{"formula": "TlRbGe2Te3", "sg": "P213, cubic", "case": "temperature: 300", "xc": "Boltzmann equation in r²SCAN+rVV10", "r2SCAN BTE mode-averaged phonon linewidth normalized by frequency at 300 K [%]": 11.04}